Simulation summary

crystal & space group & functional & K_0 [GPa] \\
\hline
orthorhombic UOCl2 & Pbam, #55 & r2SCAN+U & 33 \\
trigonal Sr2AgIn6 & P-3m1, #164 & r²SCAN & 44 \\
monoclinic C7H5Cl2NO & Cc, #9 & r2SCAN+rVV10 & 12 \\
rhombohedral NiSnBi & R-3m, #166 & r2SCAN+rVV10 & 57 \\